Calculated properties

With DFT (PBEsol), we obtain for BaCoNiP2 in I-4m2 a lowest optical phonon at the zone centre (negative if imaginary) of 100.9 cm⁻¹.
With DFT (r2SCAN), we obtain for Y2O2S in P-3m1 (at the lattice parameters of Bi2O2S) a lowest optical phonon at the zone centre (negative if imaginary) of 117.9 cm⁻¹.
With DFT (PBEsol), we obtain for ordered Hf0.5Zr0.5Al in Amm2 a lowest optical phonon at the zone centre (negative if imaginary) of 109.0 cm⁻¹, an electron-phonon coupling constant λ of 0.474 and an electrons' mean free path at 300 K of 4.550 nm.
With PET-OMat-S (machine-learned potential), we obtain for Ti5Rh3 in P4/mmm a lowest optical phonon at the zone centre (negative if imaginary) of 79.42 cm⁻¹.
Calculations on Na2PtSe2 in Cmc21 (ε_[010] = -1.2%, uniaxial) with DFT (PBEsol) yield a lowest optical phonon at the zone centre (negative if imaginary) of 21.42 cm⁻¹.
Calculations on Rh3PdGa2 in P-3m1 with hybrid DFT (HSE06) yield a lowest optical phonon at the zone centre (negative if imaginary) of 113.9 cm⁻¹.
Calculations on BaMn2SbAs in I4mm with DFT (r2SCAN) (remark: not the ground state; doubtful: it relaxed to a cell whose proportions differ from the given one's by over 8%) yield a lowest optical phonon at the zone centre (negative if imaginary) of 69.15 cm⁻¹.
With DFT (r2SCAN), we obtain for ellisite (Tl3AsS3) in R3m a lowest optical phonon at the zone centre (negative if imaginary) of 27.51 cm⁻¹, a mean lattice thermal conductivity at 300 K of 0.298 W/(m K), a lattice thermal conductivity across the c axis at 300 K of 0.299 W/(m K), a lattice thermal conductivity along the c axis at 300 K of 0.294 W/(m K) and a mean lattice thermal conductivity at 300 K with a single isotope of each element of 0.297 W/(m K).
Calculations on Eu2CdBi2 in Cmc21 with DFT (r2SCAN) yield a lowest optical phonon at the zone centre (negative if imaginary) of 37.15 cm⁻¹.
Calculations on Sr2ScSbO6 in R-3 with LC-ωPBE yield a lowest optical phonon at the zone centre (negative if imaginary) of 21.19 cm⁻¹.
Calculations on La3SnO in Pm-3m (biaxial ε_∥ = -1.6%, (001) plane) with DFT (PBEsol) yield a lowest optical phonon at the zone centre (negative if imaginary) of 97.81 cm⁻¹.
Calculations on dhcp Pd in P63/mmc (+1.6% uniaxial deformation along [11-20], cell otherwise fixed) with DFT (PBEsol) yield a lowest optical phonon at the zone centre (negative if imaginary) of 54.27 cm⁻¹.
With DFT (r2SCAN), we obtain for KSrRhF6 in P312 a lowest optical phonon at the zone centre (negative if imaginary) of -59.23 cm⁻¹, a mean electronic relative permittivity of 2.281, a long-wavelength refractive index (mean over directions) of 1.510 and a birefringence (extraordinary less ordinary index) of -0.017.
Calculations on Mo2N in R-3m (at 8 GPa) with PET-OMat-S (machine-learned potential) yield a lowest optical phonon at the zone centre (negative if imaginary) of 167.3 cm⁻¹.
Calculations on Mg2Zn2STe2Se in Pm (on the lattice of Cd2Zn2STe2Se) with DFT (r2SCAN) yield a lowest optical phonon at the zone centre (negative if imaginary) of 46.43 cm⁻¹.
Calculations on Pt7Sn in Fm-3m with HSE12s yield a lowest optical phonon at the zone centre (negative if imaginary) of 67.33 cm⁻¹.
Calculations on ordered CuIn0.5Al0.5Se2 in I-4 (biaxially strained by +1.5% in the (001) plane, cell otherwise fixed) with DFT (r2SCAN) yield a lowest optical phonon at the zone centre (negative if imaginary) of 61.14 cm⁻¹.
Calculations on WO3 in Pbcn (-1% uniaxial strain along [100]) with DFT (PBEsol) yield a lowest optical phonon at the zone centre (negative if imaginary) of 31.86 cm⁻¹.
Calculations on KIF2 in P63/mmc (biaxial ε_∥ = -3%, (10-10) plane) with hybrid DFT (HSE06) yield a lowest optical phonon at the zone centre (negative if imaginary) of -30.71 cm⁻¹.
Experimentally, CaC2 (tetragonal, I4/mmm) has a refractive index of 1.75 (at 589 nm, 298 K). With DFT (r2SCAN), we obtain for monoclinic CaC2-III a lowest optical phonon at the zone centre (negative if imaginary) of 95.26 cm⁻¹, a mean electronic relative permittivity of 3.669 and a long-wavelength refractive index (mean over directions) of 1.915.
With GFN1-xTB (tight binding), we obtain for wurtzite InAs (ε_[11-20] = -1%, uniaxial) a lowest optical phonon at the zone centre (negative if imaginary) of 12.15 cm⁻¹.
With PET-OMat-S (machine-learned potential), we obtain for LaZr5Al4 in P4/mmm a lowest optical phonon at the zone centre (negative if imaginary) of 45.53 cm⁻¹.
With DFT (r2SCAN), we obtain for Ti2MnVPt4 in Cmmm a lowest optical phonon at the zone centre (negative if imaginary) of 83.61 cm⁻¹.
With DFT (PBEsol), we obtain for TiAu2 in P4/nmm a lowest optical phonon at the zone centre (negative if imaginary) of 75.14 cm⁻¹, a resistivity from phonons at 300 K (in the basal plane) of 11.27 μΩ cm, a resistivity from phonons at 300 K (along c) of 36.73 μΩ cm, an electron-phonon coupling constant λ of 0.224 and an electrons' mean free path at 300 K of 10.70 nm.